First-principles data

crystal, space group, system, theory, result
InVF3, C2/m, -, r2SCAN+U, net magnetic moment 0.00 μB/atom
NaVF3, Pnma, bands: r2scan, r2SCAN, width W of the frontier d bands 0.84 eV; strongest hopping in the frontier d bands 0.112 eV; spread of the frontier d orbitals' levels 0.06 eV